{"compound": "TlCdBr3", "space_group": "#62", "system": "(001) slab, 22.8 Å thin film", "method": "HISS", "computed band gap [eV]": 3.95}
{"compound": "Ag5Al2", "space_group": "R-3m", "system": "(10-11) surface, 7.5 Å film", "method": "vdW-DF-C09", "remark": "doubtful: the cells may differ in a second way, such as a distortion that only some of them made, so their differences needn't come from the stated change", "work function [eV]": 4.31}